Simulation summary

## Na6CdGe2 (C2/m)
vdW-DF-cx results
density of electronic states g(E) within roughly 0.2 eV on either side of the Fermi level: 0.116 states/eV per atom

## Mg2Ru2P (P4/mbm)
HSEsol results
density of electronic states g(E) within roughly 0.2 eV on either side of the Fermi level: 0.226 states/eV per atom